Simulation summary

r2SCAN gives W2TaMo3 (Cmm2) a formation energy of -0.04 eV per atom.